Calculated properties

| Compound | Symmetry | System | Method | Remark | Result |
|---|---|---|---|---|---|
| silver cobalt iridium telluride Ag4Co3IrTe8 | R-3m, rhombohedral | -1% biaxial strain parallel to (0001) | hybrid DFT (HSE06) | - | energy difference ΔE with respect to the unstrained lattice 2.156 meV atom⁻¹; average in-plane stress (tensile positive) -1.307 GPa |
| Ga4Al3SbAs6 | R3m | +1.5% shear strain between [11-20] and [0001] | SG4 | - | energy difference ΔE with respect to the unstrained lattice 0.541 meV atom⁻¹; σ_shear 0.492 GPa |
| CaIrO3-type iron(III) oxide | - | -2.4% biaxial strain parallel to (001) | DFT (r2SCAN) | doubtful | energy difference ΔE with respect to the unstrained lattice 12.10 meV atom⁻¹ |
| Cr-Co compound Cr8Co | I4/mmm, tetragonal | +4.5% biaxial strain parallel to (001) | MACE-MPA-0 (machine-learned potential) | - | energy difference ΔE with respect to the unstrained lattice 55.55 meV atom⁻¹; average in-plane stress (tensile positive) 15.98 GPa |
| blue gold (AuIn2) | - | shear strain of +5.4% between the [001] and [110] directions | DFT (r2SCAN) | doubtful | energy difference ΔE with respect to the unstrained lattice 3.887 meV atom⁻¹ |
| barium zirconium lead oxide BaZrPbO5 | C2/c, monoclinic | ε_biax = +1% in the (100) plane, all other strains zero | DFT (r2SCAN) | - | energy difference ΔE with respect to the unstrained lattice 1.971 meV atom⁻¹; average in-plane stress (tensile positive) 2.210 GPa |
| MgGeN2 | R-3m | +1% uniaxial strain along [1-100] | DFT (r2SCAN) | - | energy difference ΔE with respect to the unstrained lattice 1.193 meV atom⁻¹; uniaxial tensile stress (negative in compression) 4.001 GPa |
| HgZn3S2Se2 | R3m, rhombohedral | -1% biaxial strain parallel to (0001) | MACE-MPA-0 (machine-learned potential) | - | energy difference ΔE with respect to the unstrained lattice 1.466 meV atom⁻¹; average in-plane stress (tensile positive) -1.018 GPa |